Computed values

1. orthorhombic Y5SbP4 (#71): PBEsol near-Fermi-level density of states (DOS, window half-width ≈ 0.2 eV) 0.142 states/eV per atom, polycrystalline shear modulus in the Voigt-Reuss-Hill approximation 54.06 GPa, Hill-averaged Young's modulus 133.7 GPa, Voigt-Reuss-Hill Poisson ratio ν_VRH 0.237, longitudinal wave velocity of the polycrystalline aggregate 5.642 km s⁻¹, transverse elastic wave velocity in the polycrystal 3.313 km s⁻¹